DFT results

Task: estimate the r2SCAN result for an O atom (neighbours Ga at 1.89 Å (which has 4 O), In at 2.03 Å (4 O), Zn at 2.09 Å (4 O); 2.01 Å from the defect) at an O vacancy (charge 0; the missing O was bonded to 1 In, 2 Ga and 1 Zn; nearest metals Zn at 1.7 Å, Ga at 1.8 Å, Ga at 1.9 Å, In at 2.5 Å and Zn at 3.7 Å) in low-density amorphous structure of InGaZnO₄ at 5.24 grams per cubic centimetre (remark: such values missed their lab check; a learned potential made the glass; the sign means little, as η is near 1).
Answer: C_Q(¹⁷O) 5.10 MHz and ηQ 0.93